Relaxed structures from a DFT study of a Ge dangling bond (backed by two Ge and one O) near the interface of Al2O3 on Ge(001)

They can include metastable forms and reference structures, such as a clean host or a free molecule. Learned potentials proposed many of the starting structures, and made any amorphous part.

A reaction's end (Al52Ge96H4O90), relaxed in r2SCAN:
242
Lattice="11.3521 0 0 0 11.3521 0 0.9681 0.4424 29.8057" pbc="T T T"
O 8.515 8.725 0.089
Ge 4.394 4.221 0.489
Ge 7.47 1.461 0.592
Ge 2.088 1.935 0.571
Ge 10.62 4.861 0.722
Ge 1.075 6.552 0.811
Ge 7.52 7.365 0.823
H 5.272 9.379 0.86
Ge 9.884 9.688 0.875
Ge 3.449 0.252 1.819
Ge 5.958 2.909 1.91
Ge 0.29 3.011 1.911
Ge 3.052 5.709 1.962
Ge 8.734 0.07 2.11
Ge 8.884 5.804 2.115
Ge 0.242 8.475 2.099
Ge 5.895 8.594 2.106
Ge 1.764 10.163 3.193
Ge 10.24 1.546 3.363
Ge 7.32 4.392 3.361
Ge 4.401 7.179 3.402
Ge 4.585 1.586 3.487
Ge 1.721 4.294 3.474
Ge 7.315 10.044 3.523
Ge 10.175 7.232 3.629
Ge 0.331 0.129 4.757
Ge 8.776 2.966 4.78
Ge 5.919 5.814 4.809
Ge 3.044 8.7 4.766
Ge 5.943 0.147 4.906
Ge 3.139 2.948 4.91
Ge 0.296 5.75 4.884
Ge 8.74 8.659 4.958
Ge 1.679 7.249 6.248
Ge 4.502 10.048 6.243
Ge 10.23 10.108 6.248
Ge 1.702 1.516 6.276
Ge 7.395 1.559 6.276
Ge 4.533 4.408 6.281
Ge 10.195 4.353 6.255
Ge 7.325 7.202 6.3
Ge 8.821 0.155 7.693
Ge 0.262 2.949 7.672
Ge 5.957 2.978 7.682
Ge 3.114 5.839 7.673
Ge 8.789 5.782 7.673
Ge 0.25 8.647 7.671
Ge 5.918 8.652 7.683
Ge 3.116 11.453 7.687
Ge 4.538 1.538 9.103
Ge 10.221 1.561 9.126
Ge 1.685 4.395 9.084
Ge 7.39 4.375 9.099
Ge 4.517 7.243 9.103
Ge 10.188 7.217 9.111
Ge 1.681 10.053 9.082
Ge 7.369 10.072 9.09
Ge 5.989 0.157 10.54
Ge 3.073 2.935 10.506
Ge 8.79 2.964 10.535
Ge 5.972 5.824 10.463
Ge 11.632 5.81 10.536
Ge 3.081 8.645 10.498
Ge 8.766 8.644 10.528
Ge 11.656 11.49 10.499
Ge 4.545 4.391 11.814
Ge 10.237 4.345 11.949
Ge 4.494 10.077 11.873
Ge 10.212 10.11 11.883
Ge 1.671 1.52 12.002
Ge 7.42 1.561 12.011
Ge 7.333 7.211 11.954
Ge 1.683 7.27 11.968
Ge 3.162 5.777 13.248
Ge 5.921 3.043 13.303
Ge 8.814 5.78 13.321
Ge 5.855 8.668 13.303
Ge 11.611 8.766 13.349
Ge 3.129 11.434 13.391
Ge 8.935 11.513 13.414
Ge 11.54 2.865 13.456
Ge 1.792 4.313 14.635
Ge 7.34 10.09 14.604
Ge 4.643 1.493 14.723
Ge 10.182 7.304 14.681
Ge 7.44 4.323 14.77
Ge 4.461 7.205 14.75
Ge 1.631 10.155 14.915
Ge 10.115 1.624 15.149
Ge 11.755 5.881 15.829
Ge 6.443 0.498 15.982
Ge 6.252 6.06 15.983
Ge 8.552 8.578 16.024
Ge 3.104 2.795 16.097
Ge 2.769 8.361 16.15
Ge 7.928 2.477 16.373
Ge 0.563 0.441 16.566
O 7.459 7.24 16.671
O 1.485 7.061 16.824
H 11.034 5.19 16.999
O 1.767 1.911 17.084
O 6.377 3.139 17.375
O 9.103 9.5 17.374
H 5.932 11.535 17.377
O 3.583 9.124 17.462
O 3.582 3.55 17.64
O 5.77 5.851 17.714
O 8.705 2.324 18.058
O 11.713 11 18.086
O 6.479 9.158 18.192
Al 5.248 4.225 18.391
Al 6.601 7.349 18.538
Al 1.843 3.145 18.568
Al 0.993 6.759 18.587
Al 4.784 9.178 18.682
O 1.687 5.088 18.809
Al 7.052 2.413 18.981
O 11.413 3.058 18.979
Al 8.351 9.371 18.983
O 5.779 1.278 19.222
O 1.276 8.325 19.194
O 10.752 6.207 19.329
O 8.14 7.575 19.386
Al 11.702 9.779 19.383
Al 9.87 2.219 19.535
O 5.061 7.679 19.571
O 6.612 3.958 19.724
O 4.367 4.773 19.825
O 10.065 9.163 19.83
O 4.457 10.394 19.923
Al 11.204 4.578 20.032
O 7.71 10.655 20.045
O 2.495 3.007 20.221
Al 6.025 11.29 20.216
Al 2.711 4.925 20.332
Al 9.787 7.435 20.323
O 8.109 1.889 20.352
O 10.265 0.694 20.553
O 9.773 3.737 20.684
O 1.361 10.697 20.697
Al 5.628 4.424 21.131
O 2.962 6.574 21.081
Al 3.099 10.474 21.088
O 1.063 4.968 21.285
Al 4.531 7.496 21.262
Al 8.547 11.664 21.351
Al 8.415 3.116 21.614
Al 11.621 0.441 21.653
O 5.657 6.123 21.696
O 11.174 7.386 21.715
O 8.782 6.975 21.814
Al 2.73 2.387 21.867
Al 1.402 6.62 21.923
O 3.454 0.65 22.017
O 3.519 8.99 22.006
O 6.27 11.519 21.991
O 4.58 3.291 22.059
O 6.25 8.511 22.108
O 0.971 1.896 22.321
O 7.268 4.211 22.339
Al 7.078 6.975 22.278
O 8.823 1.667 22.582
O 8.507 10.337 22.678
Al 4.914 0.599 23.062
Al 10.046 7.108 23.052
Al 6.768 9.866 23.108
O 11.274 10.892 23.16
O 2.585 3.252 23.49
O 1.726 6.72 23.586
Al 4.305 3.459 23.807
Al 3.859 9.065 23.763
O 7.4 6.437 23.949
O 5.121 10.376 23.872
Al 0.906 2.697 24.046
Al 9.762 10.25 23.977
Al 7.118 4.583 24.098
O 10.395 5.79 24.227
O 10.01 8.457 24.18
O 4.837 1.828 24.315
Al 8.876 1.832 24.297
O 10.305 2.897 24.43
O 4.445 7.595 24.389
O 5.311 4.769 24.527
O 7.38 2.76 24.577
O 2.597 10.024 24.641
Al 1.053 10.915 24.562
Al 12.143 5.931 24.722
O 7.153 9.113 24.835
O 9.034 11.564 25.012
O 1.332 1.237 25.05
O 0.895 4.245 25.176
Al 9.945 4.408 25.388
Al 4.909 6.337 25.441
Al 7.655 7.458 25.371
O 11.228 10.067 25.593
O 8.167 4.717 25.671
Al 10.728 8.257 25.943
Al 5.189 1.476 26.053
O 12.03 6.983 26.144
O 6.592 11.732 26.198
Al 7.321 3.244 26.332
Al 6.437 9.971 26.264
O 9.055 7.633 26.412
Al 3.255 10.151 26.366
O 3.738 0.585 26.471
O 6.353 6.872 26.469
O 2.782 3.104 26.665
O 3.783 5.881 26.731
Al 2.134 1.448 26.755
O 5.68 2.972 26.835
Al 8.41 11.683 26.76
O 8.544 2.157 26.901
O 4.894 9.598 26.944
Al 0.929 3.851 26.953
O 10.469 4.073 27.042
O 2.77 8.511 26.96
O 1.703 10.98 27.228
Al 2.155 6.841 27.277
O 7.922 9.954 27.337
Al 11.276 10.568 27.445
O 11.952 2.177 27.477
Al 3.47 4.353 27.635
O 10.001 11.747 27.604
O 10.717 8.902 27.663
Al 10.165 2.293 27.76
O 1.784 5.097 27.877
Al 8.988 8.651 27.952
Al 6.405 6.806 28.276
Al 3.917 8.621 28.413
O 6.235 5.176 28.881
O 8.02 7.424 28.9
O 2.6 1.371 29.016
O 2.56 7.352 28.979
Al 2.15 11.046 28.996
O 5.275 7.795 29.059
H 10.971 5.072 29.163
O 11.794 10.755 29.311
O 7.355 0.86 29.423
O 9.661 2.659 29.427
O 3.953 3.768 29.383
O 3.373 9.965 29.406
Ge 5.833 11.237 29.5

A reaction's end (Al52Ge96H4O90), relaxed in r2SCAN:
242
Lattice="11.3521 0 0 0 11.3521 0 0.9681 0.4424 29.8057" pbc="T T T"
O 8.506 8.743 0.074
Ge 1.954 2.017 0.542
Ge 4.364 4.237 0.496
Ge 7.493 1.411 0.59
Ge 10.553 4.932 0.723
Ge 1.08 6.548 0.81
Ge 7.402 7.474 0.857
Ge 9.864 9.705 0.867
H 3.996 11.159 0.879
Ge 5.963 2.899 1.861
Ge 0.214 3.085 1.928
Ge 5.715 8.878 1.87
Ge 3.064 5.744 1.988
Ge 3.128 0.421 2.059
Ge 8.807 5.877 2.096
Ge 0.202 8.457 2.079
Ge 8.723 0.051 2.159
Ge 7.319 4.383 3.343
Ge 4.496 7.27 3.311
Ge 1.675 10.081 3.285
Ge 10.235 1.542 3.37
Ge 4.656 1.597 3.509
Ge 1.736 4.3 3.47
Ge 7.285 9.954 3.49
Ge 10.164 7.212 3.635
Ge 0.303 0.135 4.799
Ge 8.775 2.966 4.778
Ge 5.916 5.834 4.764
Ge 3.086 8.657 4.766
Ge 5.985 0.098 4.899
Ge 3.154 2.942 4.905
Ge 0.303 5.74 4.883
Ge 8.745 8.652 4.96
Ge 1.688 7.238 6.246
Ge 4.501 10.048 6.242
Ge 1.715 1.515 6.281
Ge 7.397 1.552 6.271
Ge 4.547 4.426 6.26
Ge 10.195 4.35 6.254
Ge 7.329 7.188 6.289
Ge 10.214 10.095 6.269
Ge 8.815 0.152 7.703
Ge 0.265 2.948 7.671
Ge 5.96 2.981 7.668
Ge 3.118 5.829 7.671
Ge 8.789 5.779 7.672
Ge 0.261 8.642 7.67
Ge 5.921 8.643 7.672
Ge 3.123 11.45 7.693
Ge 4.546 1.541 9.099
Ge 10.227 1.556 9.125
Ge 1.69 4.389 9.086
Ge 7.395 4.367 9.096
Ge 4.523 7.236 9.098
Ge 10.194 7.213 9.107
Ge 1.688 10.046 9.084
Ge 7.365 10.063 9.091
Ge 3.079 2.93 10.506
Ge 8.795 2.959 10.534
Ge 5.978 5.818 10.46
Ge 11.636 5.806 10.535
Ge 3.088 8.637 10.497
Ge 8.771 8.639 10.525
Ge 5.991 11.506 10.539
Ge 11.662 11.484 10.499
Ge 4.55 4.388 11.813
Ge 10.24 4.341 11.948
Ge 4.497 10.074 11.872
Ge 10.216 10.106 11.882
Ge 1.675 1.515 12.002
Ge 7.426 1.556 12.009
Ge 7.338 7.206 11.951
Ge 1.688 7.265 11.967
Ge 3.166 5.773 13.248
Ge 5.926 3.039 13.301
Ge 8.817 5.775 13.321
Ge 5.861 8.665 13.299
Ge 11.615 8.761 13.348
Ge 3.132 11.429 13.391
Ge 8.939 11.508 13.413
Ge 11.545 2.861 13.455
Ge 1.796 4.309 14.635
Ge 7.344 10.086 14.603
Ge 4.647 1.489 14.72
Ge 4.466 7.202 14.748
Ge 10.186 7.3 14.681
Ge 7.443 4.318 14.771
Ge 1.633 10.151 14.915
Ge 10.119 1.62 15.149
Ge 11.759 5.877 15.829
Ge 6.444 0.492 15.98
Ge 6.255 6.056 15.983
Ge 8.555 8.574 16.024
Ge 3.108 2.791 16.097
Ge 2.774 8.358 16.149
Ge 7.93 2.471 16.373
Ge 0.567 0.438 16.566
O 7.462 7.237 16.671
O 1.489 7.058 16.823
H 11.04 5.185 17
O 1.771 1.907 17.085
O 6.379 3.133 17.377
O 9.106 9.497 17.374
H 5.931 11.519 17.371
O 3.587 9.12 17.462
O 3.585 3.547 17.641
O 5.773 5.847 17.714
O 8.708 2.321 18.058
O 11.716 10.998 18.087
O 6.482 9.154 18.193
Al 5.252 4.221 18.392
Al 6.604 7.345 18.537
Al 1.848 3.143 18.568
Al 0.997 6.756 18.587
Al 4.787 9.173 18.683
O 1.692 5.086 18.81
Al 7.056 2.411 18.982
O 11.417 3.056 18.978
Al 8.353 9.368 18.982
O 5.781 1.28 19.229
O 1.28 8.322 19.195
O 10.756 6.204 19.33
O 8.144 7.572 19.386
Al 11.705 9.776 19.383
Al 9.874 2.217 19.533
O 5.065 7.675 19.572
O 6.617 3.957 19.725
O 4.371 4.769 19.827
O 10.068 9.161 19.83
O 4.46 10.391 19.923
Al 11.208 4.576 20.033
O 7.713 10.653 20.045
O 2.499 3.005 20.222
Al 6.028 11.287 20.217
Al 2.715 4.923 20.332
Al 9.791 7.433 20.323
O 8.114 1.885 20.352
O 10.271 0.692 20.552
O 9.778 3.733 20.685
O 1.365 10.694 20.698
Al 5.633 4.42 21.132
O 2.967 6.572 21.083
Al 3.103 10.472 21.088
O 1.067 4.966 21.286
Al 4.537 7.494 21.264
Al 8.556 11.661 21.347
Al 8.42 3.113 21.614
Al 11.625 0.439 21.653
O 5.662 6.119 21.698
O 11.178 7.384 21.716
O 8.786 6.972 21.815
Al 2.736 2.384 21.868
Al 1.406 6.618 21.923
O 3.459 0.646 22.021
O 3.525 8.989 22.008
O 6.271 11.512 21.994
O 4.585 3.287 22.061
O 6.253 8.507 22.107
O 0.975 1.893 22.32
O 7.273 4.207 22.34
Al 7.083 6.972 22.279
O 8.826 1.661 22.582
O 8.512 10.333 22.675
Al 4.917 0.596 23.067
Al 10.05 7.105 23.052
Al 6.773 9.864 23.102
O 11.274 10.89 23.16
O 2.589 3.248 23.491
O 1.729 6.717 23.587
Al 4.31 3.455 23.809
Al 3.863 9.064 23.765
O 7.404 6.435 23.95
O 5.129 10.372 23.88
Al 0.909 2.694 24.043
Al 9.763 10.246 23.977
Al 7.123 4.58 24.098
O 10.397 5.785 24.226
O 10.013 8.453 24.182
O 4.843 1.825 24.32
Al 8.878 1.826 24.297
O 10.308 2.891 24.43
O 4.451 7.594 24.386
O 5.316 4.766 24.526
O 7.385 2.757 24.578
O 2.598 10.021 24.64
Al 1.054 10.912 24.56
Al 12.145 5.928 24.721
O 7.167 9.111 24.831
O 1.333 1.234 25.049
O 9.03 11.557 25.014
O 0.895 4.241 25.174
Al 9.949 4.403 25.386
Al 4.915 6.336 25.437
Al 7.662 7.454 25.374
O 11.232 10.064 25.593
O 8.171 4.715 25.671
Al 10.731 8.255 25.946
Al 5.19 1.474 26.063
O 12.031 6.979 26.143
Al 6.431 9.966 26.244
O 6.594 11.728 26.203
Al 7.324 3.243 26.332
O 9.059 7.635 26.419
Al 3.252 10.151 26.366
O 3.738 0.583 26.468
O 6.356 6.873 26.468
Al 2.137 1.445 26.749
O 2.786 3.101 26.662
O 3.781 5.884 26.722
O 5.682 2.976 26.833
Al 8.408 11.683 26.765
O 8.544 2.155 26.906
O 4.891 9.593 26.928
Al 0.931 3.848 26.952
O 10.472 4.065 27.042
O 2.761 8.513 26.966
O 1.706 10.981 27.231
Al 2.157 6.838 27.273
O 7.903 9.944 27.361
Al 11.281 10.565 27.447
O 11.959 2.174 27.481
Al 3.476 4.356 27.625
O 10.003 11.741 27.595
O 10.724 8.9 27.665
Al 10.17 2.286 27.76
O 1.786 5.095 27.87
Al 8.998 8.637 27.972
Al 6.407 6.819 28.277
Al 3.904 8.62 28.42
O 6.175 5.191 28.867
O 8.014 7.424 28.912
O 2.613 1.369 29.022
O 2.586 7.327 28.979
Al 2.156 11.044 29
H 10.972 5.076 29.148
O 5.298 7.841 29.055
O 11.795 10.767 29.313
O 7.426 0.775 29.408
O 9.675 2.633 29.433
O 3.922 3.774 29.389
O 3.364 9.954 29.417
Ge 6.163 10.833 29.472

A reaction's end (Al52Ge96H4O90), relaxed in HSE06:
242
Lattice="11.3521 0 0 0 11.3521 0 0.9681 0.4424 29.8057" pbc="T T T"
O 8.523 8.723 0.087
Ge 4.381 4.227 0.493
Ge 7.461 1.464 0.587
Ge 2.08 1.943 0.577
Ge 10.622 4.866 0.736
Ge 1.077 6.561 0.813
Ge 7.522 7.376 0.812
Ge 9.883 9.69 0.864
H 5.188 9.384 0.985
Ge 3.448 0.253 1.814
Ge 5.953 2.912 1.909
Ge 0.294 3.018 1.928
Ge 3.051 5.713 1.973
Ge 8.736 0.075 2.106
Ge 8.878 5.813 2.115
Ge 0.241 8.482 2.1
Ge 5.905 8.582 2.133
Ge 1.77 10.165 3.193
Ge 10.243 1.545 3.367
Ge 7.32 4.391 3.362
Ge 4.41 7.166 3.422
Ge 4.583 1.587 3.487
Ge 1.723 4.3 3.485
Ge 7.323 10.048 3.531
Ge 10.175 7.236 3.629
Ge 0.336 0.126 4.76
Ge 8.779 2.965 4.781
Ge 5.924 5.804 4.824
Ge 3.049 8.699 4.768
Ge 5.944 0.151 4.908
Ge 3.143 2.949 4.916
Ge 0.296 5.755 4.888
Ge 8.745 8.662 4.964
Ge 4.506 10.048 6.246
Ge 1.705 1.515 6.279
Ge 7.399 1.56 6.28
Ge 4.538 4.402 6.293
Ge 10.196 4.354 6.256
Ge 7.329 7.202 6.305
Ge 1.683 7.251 6.252
Ge 10.237 10.109 6.254
Ge 8.824 0.154 7.697
Ge 0.265 2.951 7.675
Ge 5.962 2.974 7.692
Ge 3.116 5.838 7.678
Ge 8.793 5.783 7.678
Ge 0.254 8.646 7.678
Ge 5.921 8.653 7.687
Ge 3.121 11.453 7.691
Ge 4.542 1.536 9.111
Ge 10.223 1.564 9.129
Ge 1.688 4.395 9.09
Ge 7.393 4.376 9.105
Ge 4.519 7.243 9.107
Ge 10.192 7.216 9.117
Ge 1.685 10.053 9.086
Ge 7.373 10.072 9.096
Ge 5.994 0.157 10.548
Ge 3.076 2.934 10.512
Ge 8.792 2.965 10.541
Ge 5.975 5.826 10.467
Ge 11.636 5.81 10.543
Ge 3.082 8.644 10.504
Ge 8.769 8.642 10.535
Ge 11.661 11.492 10.5
Ge 4.549 4.392 11.818
Ge 4.498 10.075 11.878
Ge 10.218 10.112 11.884
Ge 1.673 1.521 12.008
Ge 7.424 1.561 12.019
Ge 10.241 4.343 11.956
Ge 7.337 7.209 11.961
Ge 1.684 7.27 11.977
Ge 5.924 3.046 13.308
Ge 3.163 5.774 13.254
Ge 8.818 5.777 13.329
Ge 5.856 8.664 13.308
Ge 11.614 8.77 13.356
Ge 3.132 11.435 13.393
Ge 8.943 11.513 13.416
Ge 11.54 2.861 13.463
Ge 1.789 4.313 14.642
Ge 7.345 10.093 14.599
Ge 4.64 1.5 14.723
Ge 10.179 7.31 14.687
Ge 7.441 4.323 14.78
Ge 4.464 7.2 14.755
Ge 1.642 10.154 14.92
Ge 10.118 1.618 15.156
Ge 11.762 5.894 15.836
Ge 6.445 0.503 15.973
Ge 6.255 6.061 15.996
Ge 8.544 8.58 16.032
Ge 3.096 2.793 16.105
Ge 2.778 8.358 16.158
Ge 7.928 2.478 16.378
Ge 0.573 0.438 16.566
O 7.449 7.251 16.67
O 1.499 7.065 16.821
H 11.043 5.217 17.017
O 1.763 1.908 17.083
O 6.376 3.139 17.38
O 9.095 9.496 17.379
H 5.936 11.513 17.361
O 3.599 9.114 17.463
O 3.576 3.544 17.644
O 5.783 5.847 17.723
O 8.706 2.333 18.053
O 11.716 10.989 18.076
O 6.482 9.158 18.209
Al 5.253 4.22 18.399
Al 6.604 7.352 18.545
Al 1.844 3.148 18.572
Al 0.99 6.754 18.585
Al 4.788 9.174 18.69
O 1.689 5.089 18.805
Al 7.052 2.403 18.976
O 11.414 3.061 18.979
Al 8.358 9.365 18.989
O 5.799 1.251 19.207
O 1.267 8.32 19.184
O 10.752 6.202 19.327
O 8.146 7.571 19.387
Al 11.703 9.776 19.377
Al 9.869 2.224 19.536
O 5.065 7.677 19.575
O 6.6 3.938 19.732
O 4.367 4.773 19.826
O 10.07 9.157 19.828
O 4.461 10.389 19.928
Al 11.204 4.577 20.029
O 7.724 10.648 20.053
O 2.494 3.011 20.224
Al 6.038 11.275 20.214
O 8.117 1.883 20.343
Al 2.71 4.925 20.327
Al 9.791 7.432 20.325
O 10.275 0.701 20.555
O 9.77 3.737 20.676
O 1.366 10.691 20.694
Al 5.624 4.424 21.133
O 2.958 6.574 21.08
Al 3.105 10.471 21.09
O 1.064 4.966 21.275
Al 4.53 7.493 21.263
Al 8.56 11.665 21.346
Al 8.409 3.116 21.602
Al 11.632 0.439 21.651
O 5.657 6.123 21.695
O 11.169 7.373 21.711
O 8.781 6.979 21.817
Al 2.735 2.388 21.869
Al 1.398 6.612 21.918
O 3.458 0.649 22.012
O 3.524 8.988 22.01
O 6.268 11.507 21.988
O 4.575 3.293 22.058
O 6.25 8.504 22.112
O 0.982 1.891 22.322
O 7.266 4.214 22.33
Al 7.077 6.972 22.279
O 8.82 1.672 22.571
O 8.51 10.34 22.675
Al 4.914 0.591 23.055
Al 10.046 7.106 23.051
Al 6.771 9.865 23.099
O 11.285 10.891 23.157
O 2.589 3.246 23.491
O 1.711 6.71 23.578
Al 4.308 3.453 23.804
Al 3.866 9.062 23.767
O 7.395 6.433 23.947
O 5.126 10.373 23.87
Al 0.911 2.694 24.043
Al 9.77 10.25 23.964
Al 7.115 4.581 24.089
O 10.39 5.791 24.228
O 10.017 8.459 24.173
O 4.838 1.82 24.306
Al 8.882 1.833 24.286
O 10.311 2.895 24.415
O 4.436 7.59 24.396
O 5.308 4.764 24.527
O 7.382 2.758 24.552
O 2.604 10.029 24.64
Al 1.059 10.917 24.563
Al 12.134 5.933 24.722
O 7.15 9.108 24.827
O 1.335 1.239 25.048
O 9.043 11.562 24.992
O 0.889 4.246 25.17
Al 9.945 4.399 25.375
Al 4.902 6.331 25.444
Al 7.644 7.455 25.367
O 11.232 10.066 25.585
O 8.167 4.705 25.653
Al 10.722 8.259 25.932
Al 5.193 1.468 26.042
O 12.03 6.993 26.136
Al 6.433 9.97 26.247
O 6.596 11.727 26.179
Al 7.327 3.229 26.303
O 9.047 7.635 26.4
Al 3.254 10.162 26.365
O 3.735 0.597 26.476
O 6.348 6.869 26.468
O 2.769 3.115 26.682
O 3.774 5.885 26.737
Al 8.416 11.675 26.731
Al 2.128 1.457 26.752
O 5.7 2.952 26.821
O 8.555 2.146 26.86
Al 0.917 3.854 26.947
O 4.89 9.607 26.928
O 10.462 4.071 27.03
O 2.766 8.522 26.963
O 1.697 10.99 27.22
Al 2.148 6.855 27.275
O 7.917 9.957 27.322
Al 11.272 10.568 27.433
O 11.942 2.181 27.467
Al 3.435 4.373 27.65
O 10.702 8.907 27.647
O 9.997 11.744 27.59
Al 10.158 2.29 27.745
O 1.761 5.114 27.869
Al 8.978 8.654 27.934
Al 6.395 6.817 28.275
Al 3.909 8.63 28.408
O 6.222 5.199 28.899
O 8.012 7.438 28.897
O 2.574 1.379 29.032
O 2.558 7.356 28.981
O 5.274 7.818 29.048
Al 2.142 11.055 28.985
H 10.978 5.057 29.177
O 11.791 10.744 29.299
O 7.332 0.866 29.448
O 9.633 2.653 29.403
O 3.937 3.781 29.391
O 3.371 9.982 29.389
Ge 5.824 11.233 29.479
